DFT results

HSE gives UScSe3 (#63) a theoretical VBM–CBM gap of 0.00 eV.
r2SCAN+rVV10 gives InCuRbBr6 (#1) an electron effective mass of 19.00 m_e.
r²SCAN predicts that Ir4Ca3Ge4 (#217) has a Vzz at the Ca nucleus of -6.47 ×10²¹ V/m², an EFG asymmetry (Ca) of 0.00, a magnitude of CQ(Ca) of 6.38 MHz, a highest NQR transition frequency for Ca of 1.37 MHz, a Vzz at the Ge nucleus of -13.7 ×10²¹ V/m² and an EFG asymmetry (Ge) of 0.00.
r2SCAN + SOC gives CoFeHf2 (#225) a hafnium orbital moment m_orb for S ∥ a of -0.022 μB, an iron orbital moment m_orb for S ∥ a of 0.013 μB and a cobalt orbital moment m_orb for S ∥ a of 0.061 μB.
r²SCAN predicts that Mo2TaB4 (#71) has an absorptive part of the interband relative permittivity at 0.5 eV of 73, an absorptive part of the interband relative permittivity at 0.75 eV of 70, an absorptive part of the interband relative permittivity at 1 eV of 51, an absorptive part of the interband relative permittivity at 1.25 eV of 46, an absorptive part of the interband relative permittivity at 1.5 eV of 39 and an absorptive part of the interband relative permittivity at 2 eV of 21.
r²SCAN gives Tl3RhO6 (R-3) an occupation n_6s per Tl atom of 0.9, a band center ε_6s − EF of occupied Tl states of -5.71 eV, an occupation n_6p per Tl atom of 0.7, a band center ε_6p − EF of occupied Tl states of -3.99 eV, an occupation n_4d per Rh atom of 7.1 and a band center ε_4d − EF of occupied Rh states of -2.30 eV.
r²SCAN gives Y3PdPtAgIn3 (P-6) a volume-specific absorption cross-section σ_abs/V of a small sphere in H₂O (400–700 nm) of 16 μm²/μm³ and a volume-specific absorption cross-section σ_abs/V of a small sphere in H₂O (700–1350 nm) of 4.4 μm²/μm³.
r²SCAN predicts that NdBaNaGe3O9 (#19) has a ΔEf of -2.44 eV atom⁻¹.
r²SCAN gives NaVOF4·H2O (#33) a hole effective mass along b of 8.2 m_e and a hole mass parallel to the c-axis of 19 m_e.
r²SCAN predicts that EuLiAsS3 (#14) has a plasma frequency of 0.46 eV, a root mean square (RMS) electron velocity on the Fermi surface of 1.21 ×10⁵ m/s, a ρλ of 468 ×10⁻¹⁶ Ω m², a smallest principal plasma frequency of 0.29 eV, a maximum plasma frequency of 0.65 eV and a ρ × λ (best axis) of 269 ×10⁻¹⁶ Ω m².
r2SCAN shifted to the HSE06 gap gives ZnLi3Na3F8 (#166) a long-wavelength limit of the optical refractive index n∞ of 1.37, an electronic contribution to the dielectric constant of 1.88, an index of refraction n for 589 nm light of 1.38, a Δn(λ → ∞) of 0.002, a birefringence Δn at 589 nm of 0.002 and an Abbe no. of 110.
r²SCAN predicts that Cu3Ba2LiO6 (#69) has an energy above the ground-state hull of 0.0 meV atom⁻¹, a cohesive energy of the solid of 4.56 eV atom⁻¹ and a density ρ of 5.70 g/cm3.